First-principles data

We ran DFT-LDA on Cu₂LaMg (Fm-3m) (+3.6% biaxial strain in the (111) plane, other dimensions held) and found that its density of states within about 0.2 eV of the Fermi level is 0.748 states/eV per atom, its mean Fermi velocity is 4.100 10⁵ m/s and its mean in-plane stress, positive in tension is 4.428 GPa.
We ran HSE06 hybrid DFT on InCuIrHf (F-43m) and found that its density of states within about 0.2 eV of the Fermi level is 0.507 states/eV per atom, its mean Fermi velocity is 5.281 10⁵ m/s, its shear modulus (Hill average) is 48.72 GPa, its Young's modulus (Hill average) is 133.4 GPa, its elastic constant C11 is 200.0 GPa and its elastic constant C12 is 154.3 GPa.
When vanadium diphosphide (VP₂) (C2/m) (+1.6% uniaxial strain along [001]) is calculated with HSE06 hybrid DFT, the density of states within about 0.2 eV of the Fermi level is 0.060 states/eV per atom, the energy relative to the unstrained cell is 3.727 meV/atom and the uniaxial stress, positive in tension is 5.588 GPa.
When Nb3Au (P4/mmm) is calculated with r2SCAN meta-GGA, the density of states within about 0.2 eV of the Fermi level is 0.882 states/eV per atom, the mean Fermi velocity is 3.898 10⁵ m/s, the shear modulus (Hill average) is 50.60 GPa, the Young's modulus (Hill average) is 139.0 GPa, the elastic constant C11 is 261.1 GPa and the elastic constant C12 is 156.1 GPa.
When PtRuMoW (Pmmm) is calculated with DFT-LDA, the density of states within about 0.2 eV of the Fermi level is 0.586 states/eV per atom and the mean Fermi velocity is 5.691 10⁵ m/s.
When lutetium hexaboride (LuB₆) (Pm-3m) is calculated with DFT-LDA, the density of states within about 0.2 eV of the Fermi level is 0.117 states/eV per atom.
When Au₅Pd (Cmmm) is calculated with WC, the density of states within about 0.2 eV of the Fermi level is 0.325 states/eV per atom.
We ran DFT (PBEsol) on GaNiFeMn (F-43m) (at 2.5 GPa) and found that its density of states within about 0.2 eV of the Fermi level is 0.620 states/eV per atom, its mean Fermi velocity is 1.604 10⁵ m/s, its spin polarisation near the Fermi level is 83.08 % and its largest spin moment on one atom is 2.699 μB.
We ran DFT (PBEsol) on YCuGe (P63mc) and found that its density of states within about 0.2 eV of the Fermi level is 0.220 states/eV per atom, its shear modulus (Hill average) is 59.51 GPa, its Young's modulus (Hill average) is 147.7 GPa, its elastic constant C11 is 208.9 GPa, its elastic constant C12 is 65.17 GPa and its elastic constant C13 is 70.19 GPa.
We ran TPSS on CaTiZnGa (F-43m) and found that its density of states within about 0.2 eV of the Fermi level is 0.738 states/eV per atom, its mean Fermi velocity is 2.473 10⁵ m/s, its spin polarisation near the Fermi level is 34.47 % and its largest spin moment on one atom is 0.792 μB.
When BiAg₃S₄ (C2/m) (on the lattice of Ag3BiSe4) is calculated with r2SCAN meta-GGA, the density of states within about 0.2 eV of the Fermi level is 0.368 states/eV per atom.
We ran DFT (PBEsol) on Ru₃CaB₂ (P6/mmm) (on the lattice of CaCo3B2) and found that its density of states within about 0.2 eV of the Fermi level is 0.735 states/eV per atom, its Drude plasma energy (mean over directions) is 6.060 eV, its Drude plasma energy (in the basal plane) is 4.883 eV, its Drude plasma energy (along c) is 7.904 eV, its resistivity times mean free path, ρλ (mean over directions) is 6.332 10⁻¹⁶ Ω m² and its resistivity times mean free path, ρλ (in the basal plane) is 8.734 10⁻¹⁶ Ω m².
We ran r²SCAN+rVV10 on α-tin (Fd-3m) (+2.4% biaxial strain in the (001) plane, other dimensions held) and found that its density of states within about 0.2 eV of the Fermi level is 0.048 states/eV per atom, its energy relative to the unstrained cell is 11.40 meV/atom and its mean in-plane stress, positive in tension is 2.172 GPa.
When Y₅C (R-3m) is calculated with r²SCAN+D3(BJ), the density of states within about 0.2 eV of the Fermi level is 1.097 states/eV per atom.
We ran DFT-LDA on AlRuZr₄C₂ (P-6m2) and found that its density of states within about 0.2 eV of the Fermi level is 0.611 states/eV per atom.
When YNiGa (P63/mmc) is calculated with HSE06 hybrid DFT (remark: doubtful), the density of states within about 0.2 eV of the Fermi level is 0.560 states/eV per atom.
When Ag₅Sr (P6/mmm) is calculated with HSE06 hybrid DFT, the density of states within about 0.2 eV of the Fermi level is 0.382 states/eV per atom.
When KSmTe2 (R-3m) is calculated with DFT (PBEsol), the density of states within about 0.2 eV of the Fermi level is 2.475 states/eV per atom, the mean Fermi velocity is 0.586 10⁵ m/s, the spin polarisation near the Fermi level is 95.58 % and the largest spin moment on one atom is 5.282 μB.
We ran r2SCAN meta-GGA on Al₂Ga₂N₃P (P3m1) (+2.4% uniaxial strain along [1-100], other dimensions held) and found that its density of states within about 0.2 eV of the Fermi level is 0.036 states/eV per atom, its energy relative to the unstrained cell is 6.248 meV/atom and its uniaxial stress, positive in tension is 6.392 GPa.
When Bi₂GeS (I-42d) is calculated with HISS, the density of states within about 0.2 eV of the Fermi level is 0.352 states/eV per atom.
When Mn2CoGa (F-43m) (+2.4% biaxial strain in the (111) plane) is calculated with MS-PBEl, the density of states within about 0.2 eV of the Fermi level is 0.286 states/eV per atom, the mean Fermi velocity is 5.955 10⁵ m/s, the spin polarisation near the Fermi level is 73.57 %, the largest spin moment on one atom is 3.605 μB, the energy relative to the unstrained cell is 14.05 meV/atom and the mean in-plane stress, positive in tension is 7.664 GPa.
We ran DFT (PBEsol) on Ru2Ni (I4/mmm) and found that its density of states within about 0.2 eV of the Fermi level is 1.200 states/eV per atom, its mean Fermi velocity is 3.773 10⁵ m/s, its shear modulus (Hill average) is 156.1 GPa, its Young's modulus (Hill average) is 396.7 GPa, its elastic constant C11 is 538.5 GPa and its elastic constant C12 is 130.1 GPa.
We ran DFT-LDA on Ti₃Ge (Pm-3n) and found that its density of states within about 0.2 eV of the Fermi level is 1.451 states/eV per atom.
When Zn₃Cu₂Sc₃ (P-62m) is calculated with r2SCAN meta-GGA, the density of states within about 0.2 eV of the Fermi level is 0.770 states/eV per atom.
We ran HSE06 hybrid DFT on AuAgNi₈ (P2/m) (remark: doubtful: the cell isn't fully relaxed) and found that its density of states within about 0.2 eV of the Fermi level is 0.246 states/eV per atom, its spin polarisation near the Fermi level is -18.83 % and its largest spin moment on one atom is 1.163 μB.
When TaV3Ge2C2 (P3m1) is calculated with WC, the density of states within about 0.2 eV of the Fermi level is 0.548 states/eV per atom.
When Cu₂Nb (I4/mmm) (on the lattice of NbNi2) is calculated with HSE06 hybrid DFT, the density of states within about 0.2 eV of the Fermi level is 0.362 states/eV per atom and the mean Fermi velocity is 6.088 10⁵ m/s.
When InGaPSb (R3m) is calculated with r2SCAN meta-GGA, the density of states within about 0.2 eV of the Fermi level is 0.058 states/eV per atom.
When AlCo₂FeC (P4/mmm) is calculated with DFT-LDA, the density of states within about 0.2 eV of the Fermi level is 0.957 states/eV per atom, the spin polarisation near the Fermi level is -15.53 % and the largest spin moment on one atom is 0.204 μB.
We ran vdW-DF-cx on Cu2Te2S (C2/m) (+3% biaxial strain in the (001) plane) and found that its density of states within about 0.2 eV of the Fermi level is 0.499 states/eV per atom, its energy relative to the unstrained cell is 3.595 meV/atom and its mean in-plane stress, positive in tension is 0.680 GPa.
We ran WC on Ga₄Sb₃P (P-43m) (-4.5% uniaxial strain along [111]) and found that its density of states within about 0.2 eV of the Fermi level is 0.045 states/eV per atom.
We ran HSE06 hybrid DFT on ZnPdZr₄ (Cmmm) and found that its density of states within about 0.2 eV of the Fermi level is 0.381 states/eV per atom, its shear modulus (Hill average) is 48.13 GPa, its Young's modulus (Hill average) is 126.8 GPa, its Poisson's ratio (Hill average) is 0.317, its longitudinal speed of sound in a polycrystal is 4.959 km/s and its transverse speed of sound in a polycrystal is 2.567 km/s.